Calculated properties

A Cd substitutional on Ni (CdNi) in 2H-barium nickelate [P6₃/mmc, no. 194] (1 in 6) was studied in DFT-r2SCAN, where its lattice constant a equals 5.674 Å, its lattice constant c equals 4.944 Å, its mean distance from the doped site to its 6 nearest neighbours equals 2.147 Å and its change in volume per atom equals 4.338 %.